compound  space group  case  functional  lattice constant a [Å]  lattice constant b [Å]  lattice constant c [Å]  mean distance from the doped site to its 4 nearest neighbours [Å]  change in volume per atom [%]
IrO5SrZn  C2/c, No. 15  Cu-on-Zn substitution (Cu_Zn), 1-in-4 replacement  r2SCAN meta-GGA  6.517  9.400  7.256  1.908  -1.452